DFT results

| compound | space group | system | functional | κl,avg (grain size 20 nm, T = 300 K, BTE/HSE06, mass of one species changed) [W m-1 K-1] |
|---|---|---|---|---|
| InCa2SbN4 | Pmn21 | temperature: 300, grain: 20, mass of: Ca, mass: 24.3 | Boltzmann equation in the hybrid HSE06, with Ca's mass set to 24.3 | 5.47 |
| magnesium orthovanadate | R-3m | temperature: 300, grain: 20, mass of: Mg, mass: 114.8 | Boltzmann equation in the hybrid HSE06, with Mg's mass set to 114.8 | 2.07 |
| Cd4OS3 | P-43m | temperature: 300, grain: 20, mass of: Cd, mass: 65.4 | Boltzmann equation in the hybrid HSE06, with Cd's mass set to 65.4 | 2.38 |
| Al2Si2O7 | C2/c | temperature: 300, grain: 20, mass of: Al, mass: 69.7 | Boltzmann equation in the hybrid HSE06, with Al's mass set to 69.7 | 4.54 |
| zircon lutetium orthovanadate | - | temperature: 300, grain: 20, mass of: Lu, mass: 45.0 | Boltzmann equation in the hybrid HSE06, with Lu's mass set to 45 | 4.97 |
| corundum-type Ta2Mg4O9 | - | temperature: 300, grain: 20, mass of: Ta, mass: 24.3 | Boltzmann equation in the hybrid HSE06, with Ta's mass set to 24.3 | 4.49 |
| chalcopyrite silver aluminum telluride | - | temperature: 300, grain: 20, mass of: Ag, mass: 6.9 | Boltzmann equation in the hybrid HSE06, with Ag's mass set to 6.9 | 1.50 |
| ordered Mg0.5Zn0.5S | Pna21 | temperature: 300, grain: 20, mass of: Zn, mass: 24.3 | Boltzmann equation in the hybrid HSE06, with Zn's mass set to 24.3 | 6.69 |
| BeLa2O4 | Pnma | temperature: 300, grain: 20, mass of: La, mass: 88.9 | Boltzmann equation in the hybrid HSE06, with La's mass set to 88.9 | 2.08 |
| ordered ZnSe0.75S0.25 | P-43m | temperature: 300, grain: 20, mass of: S, mass: 16.0 | Boltzmann equation in the hybrid HSE06, with S's mass set to 16 | 3.33 |
| chalcopyrite zinc silicon arsenide | - | temperature: 300, grain: 20, mass of: Zn, mass: 9.0 | Boltzmann equation in the hybrid HSE06, with Zn's mass set to 9 | 6.35 |
| Zn2SnGeP4 | I-4 | temperature: 300, grain: 20, mass of: Sn, mass: 72.6 | Boltzmann equation in the hybrid HSE06, with Sn's mass set to 72.6 | 4.11 |
| spinel zinc gallate | - | temperature: 300, grain: 20, mass of: Ga, mass: 27.0 | Boltzmann equation in the hybrid HSE06, with Ga's mass set to 27 | 7.14 |
| 8H-ZnS | P63mc | temperature: 300, grain: 20, mass of: S, mass: 79.0 | Boltzmann equation in the hybrid HSE06, with S's mass set to 79 | 4.78 |
| Al2WO6 | P42/mnm | temperature: 300, grain: 20, mass of: Al, mass: 114.8 | Boltzmann equation in the hybrid HSE06, with Al's mass set to 114.8 | 5.44 |